DFT results

With rev-vdW-DF2//r²SCAN+rVV10, we obtain for the removal of one surface atom as CF(g) on diamond(111), with one H on each top C atom, after replacing 1.1 H per nm² by F (0.88 nm² cell) (remark: not checked against measurements; an upper bound) a removal energy (at the easiest site found, with any ligands taken from the surface) of 9.85 eV.

Calculations on the removal of one surface atom as GeF(g) on Ge(111):H, one H on each top Ge atom, after substituting F for 0.8 H per nm² (1.25 nm² supercell) with rev-vdW-DF2//r²SCAN+rVV10 (remark: not checked against measurements; an upper bound) yield a removal energy (at the easiest site found, with any ligands taken from the surface) of 3.99 eV.